compound; space group; case; measured; method; remark; theoretical band gap [eV]
MnFeAl; I4mm; -; -; r2SCAN; doubtful; 0.00
Fe4Ir4Mn4Al3Ga; P-43m; -; -; HSE06; -; 0.00
AgBi2O3F; P21/m; (010) surface, 7.1 Å film; -; r²SCAN+D4; -; 2.45
BaMgAu; P-62m; -; -; HSE06; -; 0.00
HfTiZr6Pd4; I4mm; -; -; HSE06; -; 0.00
Sr3CaPd4P4; Pmm2; -; -; HISS; -; 0.00
Sc6Ag5Sn; Immm; (001) surface, 21.7 Å film; -; HSE06; -; 0.00
Ba2LaRhO6; Fm-3m; -; -; HSE06; -; 0.00
Ir2RhAl8(001) surface; Immm; t_film = 17.1 Å; -; LDA; -; 0.00
Cd3Zn2S5; Imm2; -; -; HSE06; -; 2.41
Zr2NbRh(110) surface; P4/mmm; t_film = 7.0 Å; -; HSE06; -; 0.00
PtSe2; R-3m; -; PtSe2 (1T, P-3m1): band gap 0.62 eV (film, bilayer, scanning tunneling spectroscopy); HSE12s; -; 0.38
Ag6AsPSe8; Pm; -; -; evGW0@r²SCAN; -; 1.02
BaIn2Ga2; I4/mmm; -; -; PBEsol; -; 0.00
V4Cr3; Cm; -; -; r2SCAN; -; 0.00
YSi2; -; (110)-cut slab, ~8 Å thick, outermost Y replaced by La; -; HSE06; -; 0.00